- Mo(Nb) Σ3 (112)/[1-10] symmetric tilt grain boundary, bcc Mo host with Nb at the boundary, Mo-site substitution at the loosest site, GB area per solute 0.73 nm²: r²SCAN (remark: this method missed its lab check) segregation energy from a substitutional site in bulk Mo (negative if bound) 0.04 eV